First-principles data

r2SCAN+rVV10 gives MeOH adsorbed on dried amorphous SiO2, with strained, exposed Si and 1.4 free OH per nm² (coverage 0.69 per nm², intact) (remark: one small patch, and a learned potential made the glass; the surface is metastable, as it has a lower form) a net QTAIM charge of the adsorbate of 0.03 e and an adsorption-induced vacuum level shift of -0.83 eV. r2SCAN with semicore states gives an O atom (bonded to 3 In and 1 Ga at 1.99 to 2.46 Å) in amorphous phase of In-Ga-Zn-O with 10:1:1 cation stoichiometry (defect-free, quenched sample 3) (remark: such values missed their lab check; a learned potential made the glass) an oxygen-17 quadrupolar coupling C_Q of 1.21 MHz. PBEsol predicts that a 4-atom Sb cluster on bare cubic TaN(100), distorted (unreacted with the surface) (remark: the same calculation in r2SCAN+rVV10 missed its lab check; a soft, vacancy-free slab, unlike the real crystal) has an energy of the heaped or upright form less the flat-lying form of 0.96 eV. PBEsol gives a substitutional Ba impurity at the C site in zinc-blende CSi (charge +4) (remark: from a small supercell, whose images affect the defect strongly) a Ba self-force constant (same in all directions) of 8.9 eV/Å². a collision-limit estimate on ωB97M-V//PBE0-D3(BJ) predicts that the gas-phase reaction In(NH2)(NMe2)2 → In(NMe2)2 + NH2 (remark: not checked against measurements) has a log10 of the upper-bound first-order rate constant (s⁻¹) in the high-pressure limit at 200 °C of -15.5, a log10 of the upper-bound first-order rate constant (s⁻¹) in the high-pressure limit at 300 °C of -9.7 and a log10 of the upper-bound first-order rate constant (s⁻¹) in the high-pressure limit at 400 °C of -5.7. RPBE//rev-vdW-DF2 gives the reaction Al(CH3CH(CH2)CH3)(EtCp)* → Al(CH3CH(CH2)CH3)* + (EtCp)* on Al/Co-terminated CoAl(110) (remark: the program warned about an electronic state) an activation barrier relative to the adsorbed reactant of 0.15 eV. harmonic transition-state theory on rev-vdW-DF2 predicts that *WOCl3 → *WOCl2 + *Cl on t-WSi2(112) (tetragonal phase, Si-terminated) (remark: this method missed its lab check on barriers) has a log10 of the backward rate constant in site⁻¹ s⁻¹ at 300 °C and unit coverages of 4.6. detailed balance with unit sticking on rev-vdW-DF2 predicts that the MoOBr adsorbate on the Si termination of hexagonal MoSi2(10-11) (remark: this method missed its lab check on binding energies) has a log10 k_des (s⁻¹) at 200 °C of -39.0, a log10 k_des (s⁻¹) at 300 °C of -28.9 and a log10 k_des (s⁻¹) at 400 °C of -21.8. r2SCAN predicts that C solute at the hcp Ru Σ7 (0001) twist grain boundary (most stable interstitial site, one solute atom per 1.33 nm²) (remark: this method missed its lab check) has a ΔE_seg from a bulk Ru interstitial site (negative = attractive) of -1.36 eV. r2SCAN+rVV10 gives the reaction SiHCl3(g) → SiHCl2* + Cl* (dissociative adsorption) at the two atoms of one dimer (bare Si and bare Si) on otherwise hydrogen-terminated silicon (001)-(2×1) with one antimony atom in the nearest equivalent top site not bonded to the reaction site (no H on Sb, 2.36 nm² cell) a ZPE shift of the forward reaction barrier, from the adsorbed state of -0.01 eV, a zero-point vibrational energy (ZPVE) correction to the TS energy, relative to the separated reactants of 0.00 eV, a zero-point correction to E_ads before reaction of 0.01 eV and a zero-point vibrational energy (ZPVE) correction to the reaction energy of the product relative to the separated reactants of 0.03 eV. r2SCAN predicts that an In atom (neighbours O at 2.09, 2.10, 2.11, 2.12 and 2.15 Å; nearest metal Zn at 2.97 Å; 4.78 Å from the defect) at an O vacancy (charge +1; the missing O was bonded to 1 In and 2 Zn; nearest metals In at 1.9 Å, Zn at 2.4 Å, Zn at 2.7 Å, Ga at 3.2 Å and Ga at 3.4 Å) in amorphous InGaZnO4 of low density (4.75 g/cm³) (remark: a learned potential made the glass; this form is never the stable one in HSE06) has a s contribution to the local spin moment in the PAW sphere of 0.006 electrons, a p spin population ρp inside the atom's PAW sphere of 0.000 electrons and a net spin of d character in the atom's projector augmented-wave sphere of 0.000 electrons. r2SCAN+rVV10 predicts that the reaction Si-O + H2 → Si-H + H-O of one molecule with one Si-O bond in amorphous silicon oxycarbide with 9% C and no H (modelled as Si42C10O64) (at one 1.67 Å bond picked for a low transition state, with the attacked Si bonded to 4 O, and the leaving O to 2 Si at an angle of 158° to the bond, in the product) (remark: the glass is a bond-switching model) has a net atomic charge on the attacked Si (Bader) of 3.13 e, a QTAIM charge of the leaving O atom of -1.47 e, a Bader charge on the attacking H atom of the molecule of -0.66 e and a QTAIM charge of the transferred H atom of 0.65 e. r2SCAN+rVV10 on rev-vdW-DF2 geometries gives an ordered monolayer of the amine C12H27N (R-NH2 → RNH2*, R = dodecyl) on bare anatase TiO2(101) (5.17 molecules per nm², 2 per cell) (remark: this kind of calculation missed its lab check; such changes were mostly too negative) a ΔWF upon coating (vacuum-level offset, band bending not included) of -2.92 eV. RPBE//r2SCAN+rVV10 gives the reaction H* + H* → H2(g) (recombinative desorption) at neighbouring atoms of two dimers in one row (Si-H and Ge-H) on otherwise adsorbate-free Si0.5Ge0.5(001) 2×1 surface, epitaxially strained to Si (−2.0%) (2.36 nm² cell) (remark: r2SCAN+rVV10 missed its lab check on barriers; a higher saddle may lie on the way; one random arrangement of the alloy) a forward activation energy of 1.78 eV and an Ea,rev (from adsorbed products) of 0.63 eV. r2SCAN-D4//ωB97X-D3(BJ) predicts that the gas-phase dissociative electron attachment e⁻ + HfCl(OMe) → HfCl + OCH3⁻ (remark: not checked against measurements; the spin-orbit correction may lower a closed shell slightly too much) has a thermochemical threshold Eth(0 K) of 3.89 eV. r2SCAN + T-matrix and Boltzmann transport gives As on O's site in alpha-Al2O3 in R-3c (charge +5, As relaxed off the site, like an interstitial beside a vacancy, no free-carrier scattering, 1e20 defects/cm³) (remark: this method missed its lab check on dopants that give free carriers; the defect's scattering is probably a little low) a ⟨τph-def⁻¹⟩ at 2 THz of 120 ns⁻¹, a ⟨τph-def⁻¹⟩ at 3 THz of 200 ns⁻¹, a ⟨τph-def⁻¹⟩ at 4 THz of 190 ns⁻¹, a ⟨τph-def⁻¹⟩ at 6 THz of 340 ns⁻¹, a ⟨τph-def⁻¹⟩ at 8 THz of 350 ns⁻¹ and a ⟨τph-def⁻¹⟩ at 12 THz of 310 ns⁻¹. r2SCAN + dilute-defect thermodynamics gives a Ta-on-Al antisite in tetragonal Al3Ta in I4/mmm (the 4d Al site, D022 structure) (remark: not checked against measurements) an effective E_f of the defect in stoichiometric material at low T of 1.84 eV. r2SCAN on r2SCAN+rVV10 geometries predicts that a Zr atom (bonded to 4 Cl, and to 2 O of the surface) of intact adsorbed ZrCl4 on dimerized Si(100) (2×1) fully covered by OH/H pairs, one per dimer, with the OH groups in line along one side of the row (coverage 0.85 per nm²) (remark: less sure, as electrons probably drifted into a level that the hole pulls down) has an atoms-in-molecules (AIM) charge on Zr with the core vacancy present and its charge counted of 2.32 e and an increase in the adsorbate's Bader electron population with the core hole (an overestimate of the charge transfer) of 0.33. r2SCAN+rVV10 gives SiPh(OMe)3 adsorbed on bare Mo(110) (coverage 0.65 per nm², intact) a net QTAIM charge of the adsorbate of -1.30 e and a work function change upon adsorption of -1.34 eV. r2SCAN predicts that a Zn atom (bonded to 5 O; 2.95 Å from the defect) at interstitial H (charge -1; as a hydroxyl; nearest metals Zn at 2.5 Å, In at 2.7 Å, In at 2.8 Å, Ga at 2.9 Å and Zn at 2.9 Å) in amorphous phase of In-Ga-Zn-O with 2:2:1 cation stoichiometry (remark: not checked against measurements; a learned potential made the glass; it may ionize in a larger cell; metals trap two of the electrons, and in HSE06 such forms are almost never as stable as charge +1; includes a lasting rearrangement of the glass; without the cell's charged background, about 0.2 eV higher per unit of positive charge; with the core hole its sign may differ) has an initial-state Zn 1s binding energy relative to the average for zinc in the defect-free film of 0.62 eV and a ΔEB(Zn 1s, initial state) with respect to the same site in the defect-free cell of 0.64 eV. r2SCAN gives an O atom (neighbours In at 2.08 Å (which has 4 O), In at 2.10 Å (6 O), In at 2.11 Å (5 O), In at 2.23 Å (6 O); 2.82 Å from the defect) at an O vacancy (charge +2; the missing O was bonded to 4 In; nearest metals In at 2.4 Å, In at 2.6 Å, In at 2.6 Å, In at 2.7 Å and Ga at 3.8 Å) in amorphous In-Ga-Zn oxide (In:Ga:Zn = 3:2:1) (remark: not checked against measurements; a learned potential made the glass; without the cell's charged background, about 0.2 eV higher per unit of positive charge; with the core hole its sign may differ) an initial-state O 1s binding energy relative to the average for oxygen in the defect-free film of -0.02 eV and a ΔEB(O 1s, initial state) with respect to the same site in the defect-free cell of 0.44 eV. rev-vdW-DF2 gives the reaction TiCpCl2* + Al(CH3)2Cl2* → Ti(CH3)CpCl2* + Al(CH3)Cl2* on Al-terminated Al3Ti(110) (remark: this method missed its lab check; only an estimate, as no saddle converged; further bonds break past the saddle) an activation energy Ea (reference: reactants adsorbed separately) of 1.85 eV. r2SCAN+rVV10 predicts that the band of the Hf-O stretch of OH bonded to Hf (mixed with the torsion of OH bonded to Hf; one mode per cell) at the reacting site before the step OH* + EtSH → SEt* + H2O on hydroxylated monoclinic HfO2(-111) slab carrying 2.3 bridging and 2.3 terminal OH groups per square nanometer (1.3 nm² cell) (remark: such values missed their lab check in r2SCAN+rVV10) has a harmonic normal-mode frequency of 536 cm⁻¹. PBE0-D3(BJ)//ωB97X-D3(BJ) gives the gas-phase oxidative addition Rh(CH2CHCH2)(CO) + SiH2Cl2 → RhH(CH2CHCH2)(SiHCl2)(CO) (remark: the same calculation in ωB97M-V missed its lab check on transition metals' reaction enthalpies; the bond is only partly broken in the product) a 298 K reaction enthalpy of -157.4 kJ/mol. LAK + Boltzmann transport with a constant mean free path gives monoclinic Ge2LaPt2 in P21/c (r2SCAN structure, axes b < c < a) (remark: the same calculation in r2SCAN missed its lab check; so anisotropic that a polycrystal's value can lie far from the mean) an effective carrier density derived from the magnitude of the averaged Hall coefficient at 295 K of 16.5 ×10²² cm⁻³ and a 295 K Hall mobility per nm of MFP of 0.177 cm²/Vs. r2SCAN gives Al,Si-codoped m-Hf0.5Zr0.5O2 (P21/c), 12.5% Al and 6.25% Si per cation site, compensating V_O on 3.12% of O sites (stress-free, one quasi-random Hf13Zr13Al4Si2O62 cell) (remark: not checked against measurements) a direction-averaged optical permittivity of 4.34. r2SCAN+rVV10 predicts that trimethyl(pyrrolidino)silane adsorbed on bare Cu2O(111) (coverage 0.81 per nm², intact) has a surface distortion energy of 0.53 eV, a molecular deformation energy on adsorption of 0.40 eV, an interaction energy between the deformed adsorbate and the deformed surface of -2.58 eV and an E_ads,nl (nonlocal dispersion part of the adsorption energy) of -0.68 eV. CCSD(T)//ωB97X-D3(BJ) gives the gas-phase ion-pair formation e⁻ + GeF2Cl → GeF2⁺ + Cl⁻ + e⁻ (remark: not checked against measurements) a thermochemical threshold Eth(0 K) of 9.64 eV. HSE06 predicts that N on O's site next to N on O's site in beta-Ga2O3 in C2/m (in its lowest form at each charge) (remark: the pair may not be bound; not checked against measurements) has a V_rel (q = -2, EF = VBM) of 8.0 Å^3, a trace of the relaxation volume tensor for q = -2, EF at the CBM of -6.9 Å^3, a ∂E^f/∂ε_biax, (001) plane, tensile ε > 0, q = -2, EF = VBM of -136 meV/% and a ∂E_form/∂ε for [100] uniaxial loading with free lateral relaxation, tensile strain positive, charge -2, Fermi energy at the VBM of -53 meV/%. optB88-vdW//rev-vdW-DF2 predicts that the splitting of adsorbed SiH2 into adsorbed SiH and one hydrogen adatom on the silicon-terminated (210) face of HfSi (axis lengths b < c < a) (remark: not checked against measurements) has a ΔE_rxn (species adsorbed separately) of 0.31 eV. PBEsol gives interstitial B in wurtzite GaN in P63mc (in the lowest form on its migration path) (remark: a rival form or path lies close; not checked against measurements) a lowest principal elastic dipole moment at charge +3 and EF = Ev (positive sign: defect expands the lattice) of 13.4 eV, a middle principal elastic dipole moment at charge +3, Fermi level at VBM (sign convention: positive expands the crystal) of 16.8 eV and a most positive principal value of the elastic dipole tensor for charge state +3, Fermi level pinned at the VBM (positive for an expansive defect) of 16.8 eV. r2SCAN+rVV10//rev-vdW-DF2 gives H scission step AlH2(N(CH3)2)* → AlH(N(CH3)2)* + H* on the Al/Sc termination of Al3Sc(111) (remark: this method puts whole depositions too far uphill) a ΔE_rxn (species adsorbed separately) of -0.22 eV.